First-principles data

When a sheet of WSeTe (space group P-3m1) (3 layers) is calculated with HSE06@PBE (remark: doubtful), the conduction band minimum below the vacuum level is 3.17 eV.
When substitutional As on the Ge site (As_Ge) in WSiGe (space group Pmmn, no. 59) (substituted fraction x = 1/8) is calculated with DFT-PBE, the energy of substitution is 0.39 eV.
We ran DFT-PBE on ordered In0.2Al0.8P0.6As0.4 (space group Cm, no. 8) and found that its mean atomic volume is 22.9 Å³ per atom.
We ran revPBE on the (001) surface plane of TiNiSi (space group P4/nmm, no. 129) (18.6 Å slab) and found that its workfunction is 3.33 eV.
When the (11-20) surface plane of ordered AlAs0.5P0.5 (space group P3m1, no. 156) (11.9 Å slab) is calculated with DFT-PBE, the surface energy is 0.70 J/m².
When a 2D form of ordered SnS1.5Se0.5 (space group Cm, no. 8) (thickness of 2 layers) is calculated with HSE06@PBE (remark: doubtful), the conduction band minimum below the vacuum level is 4.90 eV.
When substitutional Ge on the Al site (Ge_Al) in Zr2AlN MAX phase (dopant: Ge, 12.5%) is calculated with DFT-PBE, the lattice constant a is 3.249 Å, the length of lattice vector c is 14.37 Å, the mean dopant-site bond length (CN = 12) is 3.100 Å and the volumetric strain based on volume per atom is -0.552 %.
When a 2D form of ordered TaSnSe3.5S0.5 is calculated with WC (remark: doubtful), the workfunction is 5.20 eV.
When substitutional Y on the Hf site (Y_Hf) in ordered Hf0.5Zr0.5O2 (space group P-4m2, no. 115) (substituted fraction x = 1/4) is calculated with DFT-PBE (remark: doubtful: it includes the strain energy of another functional's geometry), the energy of substitution is 2.01 eV.
When a neutral Ti interstitial (Ti_i) in Ti3Mo3C2P4 (space group P-3m1, no. 164) (supercell size: 48 atoms, reference: pure elements) is calculated with DFT (LDA) (remark: doubtful: it includes the strain energy of another functional's geometry), the energy of formation is 2.42 eV.
When N substituting for O in BaTi2As2O (space group P4/mmm) (1 in 4) is calculated with DFT-PBE, the energy of substitution is 2.27 eV.
When ScIn2Al3Mg3O12 (space group Cm, no. 8) is calculated with DFT-r2SCAN, the theoretical band gap is 3.75 eV.
When the (110) surface of rock-salt YN (space group Fm-3m) (6.9 Å film) is calculated with DFT-HSE06, the VBM depth below vacuum is 3.38 eV.
When AlB3P4 (space group C2/m) is calculated with optB88-vdW, the N(E) within ~0.4 eV of EF is 0.079 states/eV per atom.
We ran DFT-PBE on substitutional In on the Ge site (In_Ge) (site 2 of 4) in PdNi7Ge4Si4 (space group Pm, no. 6) (dopant: In, 25%) and found that its lattice constant a is 5.907 Å, its b is 3.369 Å, its length of lattice vector c is 11.06 Å, its mean dopant-site bond length (CN = 8) is 2.669 Å and its volumetric strain based on volume per atom is 3.044 %.
We ran DFT-PBEsol on substitutional O on the N site (O_N) in willemite-II Si3N4 (dopant: O, 12.5%) and found that its lattice constant a is 6.489 Å, its mean dopant-site bond length (CN = 3) is 1.813 Å and its volumetric strain based on volume per atom is 1.456 %.
Experimentally, the (001) surface of Al (Fm-3m) has a work function of 4.41 eV (fcc, (001) face). We ran DFT-r2SCAN on the (001) surface plane of Al (6.1 Å slab) and found that its workfunction is 4.45 eV.
We ran DFT-PBE on the (001) surface plane of MnTe2 (space group Pa-3, no. 205) (6.3 Å slab) (remark: doubtful) and found that its N(E) within ~0.2 eV of EF is 0.422 states/eV per atom and its electron spin polarization in an energy window around EF is -40.13 %.
When the (010) surface of orthorhombic PtSi (space group Pnma) (3.6 Å film) is calculated with RPBE (remark: doubtful: it includes the strain energy of another functional's geometry), the surface energy is 1.02 J/m².
We ran DFT-PBEsol on a neutral B interstitial defect (B_i) in CsCl-type MgRh (32-site supercell) and found that its N(E) within ~0.4 eV of EF is 0.556 states/eV per atom.
We ran DFT-PBE on substitutional C on the N site (C_N) (site 3 of 5) in YSc2In2N5 (space group R3m, no. 160) (dopant: C, 6.67%) and found that its lattice constant a is 3.338 Å, its length of lattice vector c is 39.98 Å, its mean dopant-site bond length (CN = 6) is 2.381 Å and its volumetric strain based on volume per atom is 0.775 %.
When a neutral missing S atom (v_S) (next to 3 Nb) in MoNbS4 (space group P-6m2, no. 187) (supercell size: 24 atoms, reference: pure elements) is calculated with SevenNet-0 (machine-learned potential) (remark: doubtful: it includes the strain energy of another functional's geometry), the energy of formation is 2.09 eV.
When CdSe (wurtzite, P63mc) is measured, the ionisation energy is 6.5 eV. When the (10-10) surface plane of wurtzite CdSe (11.4 Å slab) is calculated with DFT-PBE, the VBM depth below vacuum is 5.69 eV.
We ran PET-OMat-S (machine-learned potential) on the (100) surface plane of ordered In0.2Ga0.8As (space group Imm2, no. 44) (4.1 Å slab) and found that its surface energy is 0.41 J/m².